Calculated properties

molybdenum in Im-3m, cleavage fracture on (111) planes, interlayer spacing 0.91 Å at the cleavage plane
functional: r2SCAN meta-GGA
unrelaxed E_sep (opening δ = 1.05 Å): 3.541 J/m²
unrelaxed E_sep (opening δ = 1.4 Å): 4.648 J/m²
unrelaxed E_sep (opening δ = 1.9 Å): 5.687 J/m²
unrelaxed E_sep (opening δ = 2.6 Å): 6.491 J/m²
unrelaxed E_sep (opening δ = 3.6 Å): 7.002 J/m²
ideal work of separation (rigid, fully separated): 7.246 J/m²

wurtzite AlN co-doped with Zn (16.7% of cation sites) and Si (16.7% of cation sites), film orientation (0001), 0% biaxial strain, Al₃₂Zn₈Si₈N₄₈ simulation cell, one quasi-random structure
functional: DFT (PBEsol)
remark: the same calculation in r2SCAN+rVV10 missed its lab check
electromechanical coupling coefficient k_t²: 4.6 %

a shorted capacitor of polar (Pca21) Hf0.5Zr0.5O2 (001) between Ti-ended TiN(111) electrodes, 8 cation planes thick, ordered alloy, rock-salt TiN strained to fit the film, abrupt single-domain model, polarization counted from cubic fluorite, with 1/2 N added for each outermost cation at its top interface, polarized toward the top interface
functional: RPBE on r2SCAN+rVV10 geometries
remark: not checked against measurements; a band edge is near the Fermi level in r2SCAN+rVV10, so carriers may spill into the film; the reference film became distorted at an interface
n-type Schottky barrier shift at the top interface with respect to the stoichiometric case: -0.18 eV

T-phase (P4mm) BaTiO₃ (001) layer between two grounded Pd (001) contacts, 16 cation planes thick, ending in TiO2 below and BaO above, fcc Pd strained to fit the film, abrupt single-domain model, polarized toward the top interface, at the interface that the polarization points toward
functional: r2SCAN+rVV10
remark: not checked against measurements
interplanar distance from the film's interfacial cation layer to the nearest electrode plane: 2.91 angstrom
intralayer buckling of the electrode's 1st layer: 0.14 angstrom
σ_Bader (electrode half next to the interface): -1.44 e/nm²
⟨q_Bader⟩ of the film's outermost O atoms: -1.23 e
maximum vertical offset Δz of the film's O from its outermost cations (positive toward the electrode): -0.15 angstrom

sapphire (alumina), (N_O + V_Al) complex, charge -3, spin 1/2, about C1 symmetry, nucleus: O with 4 Al at 1.83 to 1.97 Å, 2.67 Å from the atom with the most spin
functional: r2SCAN on HSE06 geometries
¹⁷O CQ: 2.08 MHz
atomic spin population (Voronoi partitioning): 0.018 electrons

clean TiO₂-terminated (001) surface of tetragonal SrTiO₃, etch step HF(g) → F (on 1 Ti) + H (on 1 O) (HF splitting its H-F bond, starting over Ti and O), 1.21 nm² surface cell
functional: r2SCAN+rVV10
difference in zero-point vibrational energy between the product and the separated reactants: 0.12 eV

second transition state in the aqueous cleavage of the B-O bond of B(OH)F-OSi(OH)3 (a cluster model of borosilicate glass) by HF with H3O⁺, 3 further explicit waters, etchant at 1 mol/L, its parts already together, associative path; at this point: H transfer
functional: B3LYP-D4/C-PCM
r(B–O_leaving): 1.533 angstrom
absolute value of the imaginary frequency: 572 cm^-1

clean m-ZrO₂(-111), reaction Zr(acac)2* + Hacac(g) → Zr(acac)3* + H* (on O) at a top Zr atom (originally bonded to 6 O), 1.33 nm² surface cell
functional: RPBE//r2SCAN+rVV10
remark: not checked against measurements; a state may be metastable; crowded by its periodic images; the last uptake includes an O atom's return to its site
ligand-uptake reaction energy: 0.67 eV

free pair of neutral tungsten and osmium atoms, lowest state found, V(r)/(Z_1Z_2e²/4πε_0r)
functional: scalar-relativistic r2SCAN
remark: not checked against measurements
screening function of the repulsive pair potential at 1 Å: 0.00340

reaction of adsorbed NH₂ with adsorbed O to give adsorbed NH and adsorbed OH on Al-terminated γ-TiAl(110)
functional: harmonic transition-state theory on RPBE//rev-vdW-DF2
remark: the saddle has no imaginary mode on a rigid slab; a lower minimum lies just before the saddle
common logarithm of the rate constant of the forward reaction in s⁻¹ per site, at 200 °C and unit coverages: 1.4
common logarithm of the rate constant of the forward reaction in s⁻¹ per site, at 300 °C and unit coverages: 3.4
common logarithm of the rate constant of the forward reaction in s⁻¹ per site, at 400 °C and unit coverages: 4.7

zinc blende boron arsenide, S_As
functional: DD-RSH-CAM
d_min(S–B), q = 0: 1.95 angstrom
S dopant offset from the lattice site at q = 0: 0.13 angstrom

CH3C(N)NCH2O adsorbed on Cu(111)
functional: rev-vdW-DF2
remark: this method missed its lab check
formation energy referenced to gas-phase CH₄, NH₃, H₂O and H₂: 4.66 eV

rearranged form of α-cristobalite SiO2(101) with NH2, recoil ejection of O from the surface, outward normal impulse on the oxygen atom, bound to the surface via 2 silicon neighbors and recessed 2.29 Å from the highest atom, 1.63 nm² simulation cell at 0 K
functional: r2SCAN meta-GGA
mean length of its O-Si bonds to the surface (before the kick): 1.62 Å
Bader charge on the kicked O atom before the kick: -1.62 e
average net atomic charge (Bader) per Si atom bonded to it before the recoil is applied: 3.21 e

TiHCl₃_ads → TiCl₃_ads + H_ads on aluminum-terminated Al₃Ti(110)
functional: harmonic transition-state theory on RPBE//rev-vdW-DF2
decadic logarithm of the forward rate coefficient in s⁻¹ at 200 °C: 6.8
decadic logarithm of the forward rate coefficient in s⁻¹ at 300 °C: 8.0
decadic logarithm of the forward rate coefficient in s⁻¹ at 400 °C: 8.9
log10(k_rev/s⁻¹) at 300 °C, per site at unit coverages: 10.7

gas-phase reaction InF₃ + HCOOH → In(HCOO)F₂ + HF
functional: transition-state theory with Eckart tunneling on r2SCAN-D4//ωB97X-D3(BJ)
remark: the same calculation in ωB97M-V missed its lab check on rates; in ωB97M-V at 300 °C it's limited by collisions, so only an upper bound; overstated, as the saddle lies below the reactants
common logarithm of the high-pressure limiting rate coefficient in cm³ molecule⁻¹ s⁻¹ at 100 °C: -9.4
common logarithm of the high-pressure limiting rate coefficient in cm³ molecule⁻¹ s⁻¹ at 200 °C: -9.4
common logarithm of the high-pressure limiting rate coefficient in cm³ molecule⁻¹ s⁻¹ at 300 °C: -9.3
common logarithm of the high-pressure limiting rate coefficient in cm³ molecule⁻¹ s⁻¹ at 400 °C: -9.3

TiF2 adsorbed on Si-terminated C54-TiSi2(111) precovered with 8.8 Si per nm², 1.36 nm² cell
functional: rev-vdW-DF2
remark: this method missed its lab check on clean surfaces
formation energy referenced to solid Ti and gas-phase HF and H₂: -3.79 eV
coverage-induced change in adsorption energy from the clean surface (positive if weaker): -0.26 eV